{"formula": "baddeleyite-type hafnium oxide", "case": "Nb–F defect pair (Nb_Hf–F_O), charge 0, spin 1, on the O site with 3 Hf at a mean 2.08 Å, about C1 symmetry, nucleus: Hf with 7 O at 2.04 to 2.26 Å, 3.33 Å from the atom with the most spin", "xc": "PBEsol on HSE06 geometries", "remark": "hardly checked against measurements for such a metal; the isotropic part lacks core polarization", "Hf-177 isotropic HFCC [MHz]": 4.71, "axial part (A∥ − A_iso)/2 of the ¹⁷⁷Hf hyperfine tensor [MHz]": -0.06}